NaMnPd2O6 (C2/m) by HSE06 => magnetic moment 0.4 μB per atom
Ta2W3N4 (P63/mmc), no spin by r2SCAN => formation energy -0.5 eV per atom
PbSbO2Cl (Cmcm) by HSE06+D3 => theoretical band gap 2.8 eV
Li2NiFe3F12 (Cmm2) by r2SCAN+U => volume 11 Å³ per atom
Cu₄KS₃ (P4/mmm) by r2SCAN+rVV10 => density 4.78 g/cm³, energy above competing phases -1 meV/atom, cohesive energy 3.86 eV/atom, states at Fermi level 0.41 per eV per atom; vs measured: density 4.565 g/cm³ (tetragonal, X-ray density)
Rb5NaSe3 (Amm2) by HSE06 => theoretical least direct gap 2.59 eV
Bi4Se3S3 (P21/m) by mBJ => theoretical excess of the least direct gap over the band gap in mBJ 0.00 eV
CuNaSiS₃ (Cc) by r2SCAN+rVV10 => volume 20 Å³ per atom
Sn₄Rh (R3̄m) by PBE => volume 25 Å³ per atom
Si₂H₅O₂Cl (P1) by r2SCAN+D4 => density 1.50 g/cm³, energy above competing phases 121 meV/atom
FeCdF₄ (I4₁) by r2SCAN+U => formation energy -2.5 eV per atom
KN₃ (P4/mmm) by r2SCAN => magnetic moment 0.0 μB per atom
KMnF4 (R-3) by r2SCAN+U => density 3.10 g/cm³
half-Heusler SnIrNb by r2SCAN => density 11.24 g/cm³, energy above competing phases -241 meV/atom, cohesive energy 6.26 eV/atom
PdRhAs (P4/nmm) by r2SCAN => volume 16 Å³ per atom
cubic perovskite HgCsF₃ by HSE06 => theoretical least direct gap 4.74 eV, density 6.61 g/cm³, energy above competing phases -34 meV/atom
Au₃RbS₂ (Cmcm) by r2SCAN+rVV10 => volume 29 Å³ per atom
TiMnO₄ (P4̄2₁m) by r2SCAN+U => shear modulus 121 GPa, Young's modulus 311 GPa
FeBiPbS₄ (Imm2) by r2SCAN linear response, mean field => mean-field Néel temperature by linear response 1202 K
Pt₃Cs₂Te₂O₁₂ (P1̄) by r2SCAN => theoretical band gap 1.6 eV
Au₄K₅Cl (R3̄m) by HSE06 => theoretical least direct gap 2.34 eV
VMn2SiB4 (Pmmm) by PBE => density 5.71 g/cm³, energy above competing phases 60 meV/atom, cohesive energy 5.84 eV/atom, states at Fermi level 0.39 per eV per atom
MgLi₂F₄ (C2/m) by r2SCAN+U => density 2.76 g/cm³
V₃O₄ (Fdd2) by r2SCAN+U => density 5.05 g/cm³, energy above competing phases 19 meV/atom, states at Fermi level 0.08 per eV per atom
FeV₆P (I4/mmm) by r2SCAN => volume 13 Å³ per atom
SnPtPrLi (F4̄3m) by PBEsol => energy to lift an f electron into the empty bands, in the Hubbard-I limit 3.9 eV
Al₂S₃ (R3̄c) by G0W0 from r2SCAN, before the exciton => theoretical band gap by G0W0, before the exciton 3.85 eV
CsB₃H₈ (Cmcm) by AFQMC on cohesion (with the RPA's size correction) => cohesive energy by AFQMC 3.39 eV per atom, share of the cohesive energy that comes from correlation 23 %
Mn₂K₂S₃ (P2₁/m) by PBE => magnetic moment 0.0 μB per atom
AlCuMn₂Ba₂P₄ (P4₂/nmc) by r2SCAN => theoretical band gap 0.2 eV
TiSnO4 (P2/c) by r2SCAN => volume 11 Å³ per atom
Ag₂Cs₃O₄ (Cmcm), compare: mixture by LDA => volume in LDA 21.02 Å³ per atom, formation energy in LDA -1.030 eV per atom, largest moment on an atom in LDA 0.31 μB